DFT results

the gas-phase ion-pair formation e⁻ + GeCl3(OCH2CF3) → GeCl3⁻ + OCH2CF3⁺ (rearranged) + e⁻ by r²SCAN-D4//ωB97X-D3(BJ) (remark: not checked against measurements) → thermochemical threshold energy at 0 K 7.60 eV